PBEsol+DMFT run on PtCo3Fe (P2_1/m), under biaxial strain of -1.5% in the (001) plane finished: maximum long-time d-shell magnetic moment in the paramagnetic phase = 2.039 μ_B, maximum instantaneous local moment of a d shell = 2.505 μ_B
PBEsol+DMFT run on HfNbTe4 (P-3m1) finished: maximum long-time d-shell magnetic moment in the paramagnetic phase = 0.295 μ_B, maximum instantaneous local moment of a d shell = 1.795 μ_B, quasiparticle mass enhancement 1/Z = 1.155
PBEsol+DMFT run on ZrMoN2 (P4/mmm) finished: maximum long-time d-shell magnetic moment in the paramagnetic phase = 0.361 μ_B, maximum instantaneous local moment of a d shell = 1.701 μ_B, quasiparticle mass enhancement 1/Z = 1.290
PBEsol+DMFT run on NaTiHfTe4 (Cm), on the lattice of NaCrHfTe4 finished: maximum long-time d-shell magnetic moment in the paramagnetic phase = 0.615 μ_B, maximum instantaneous local moment of a d shell = 1.611 μ_B, quasiparticle mass enhancement 1/Z = 1.495
PBEsol+DMFT run on LaNiSn2 (Cmcm), +1.6% biaxial strain in the (001) plane finished: maximum long-time d-shell magnetic moment in the paramagnetic phase = 0.065 μ_B, maximum instantaneous local moment of a d shell = 0.957 μ_B, quasiparticle mass enhancement 1/Z = 1.137
PBEsol+DMFT run on Ag3Co4 (R-3m), uniaxial [11-20] strain of +1.5% finished: maximum long-time d-shell magnetic moment in the paramagnetic phase = 1.173 μ_B, maximum instantaneous local moment of a d shell = 1.744 μ_B, quasiparticle mass enhancement 1/Z = 3.246
PBEsol+DMFT run on NiMgGe2 (Cmcm) finished: maximum long-time d-shell magnetic moment in the paramagnetic phase = 0.042 μ_B, maximum instantaneous local moment of a d shell = 0.948 μ_B, quasiparticle mass enhancement 1/Z = 1.109
PBEsol+DMFT run on CuAgIrCo (Pmm2) finished: maximum long-time d-shell magnetic moment in the paramagnetic phase = 1.372 μ_B, maximum instantaneous local moment of a d shell = 1.802 μ_B, quasiparticle mass enhancement 1/Z = 3.226
PBEsol+DMFT run on Ti2WCr3C6 (C2/m), uniaxial strain ∥ [010]: -4.5%, transverse dimensions constant finished: maximum long-time d-shell magnetic moment in the paramagnetic phase = 0.802 μ_B, maximum instantaneous local moment of a d shell = 2.038 μ_B, quasiparticle mass enhancement 1/Z = 1.697
PBEsol+DMFT run on PtNiCo2La2 (Pmma), Pmma-ordered, unlike-pair fraction 0% finished: maximum long-time d-shell magnetic moment in the paramagnetic phase = 0.655 μ_B, maximum instantaneous local moment of a d shell = 1.560 μ_B, quasiparticle mass enhancement 1/Z = 2.006
PBEsol+DMFT run on FeHgC4N4S4 (I-4) finished: maximum long-time d-shell magnetic moment in the paramagnetic phase = 3.717 μ_B, maximum instantaneous local moment of a d shell = 3.767 μ_B
PBEsol+DMFT run on Fe2CoPt3 (Cmmm), at 20 GPa finished: maximum long-time d-shell magnetic moment in the paramagnetic phase = 2.504 μ_B, maximum instantaneous local moment of a d shell = 2.763 μ_B
PBEsol+DMFT run on B19 AuTi martensite, uniaxial [010] strain of -0.75% finished: maximum long-time d-shell magnetic moment in the paramagnetic phase = 0.577 μ_B, maximum instantaneous local moment of a d shell = 1.743 μ_B, quasiparticle mass enhancement 1/Z = 1.616
PBEsol+DMFT run on Mo2VHfN2 (Amm2) finished: maximum long-time d-shell magnetic moment in the paramagnetic phase = 0.170 μ_B, maximum instantaneous local moment of a d shell = 1.778 μ_B, quasiparticle mass enhancement 1/Z = 1.201
PBEsol+DMFT run on Pt2RhIr3 (P3m1) (remark: doubtful: the result may have an error that comes from the set-up or the analysis) finished: maximum long-time d-shell magnetic moment in the paramagnetic phase = 0.217 μ_B, maximum instantaneous local moment of a d shell = 1.312 μ_B, quasiparticle mass enhancement 1/Z = 1.064
PBEsol+DMFT run on MoRbBr6 (R-3m) finished: maximum long-time d-shell magnetic moment in the paramagnetic phase = 0.983 μ_B, maximum instantaneous local moment of a d shell = 1.901 μ_B, quasiparticle mass enhancement 1/Z = 1.741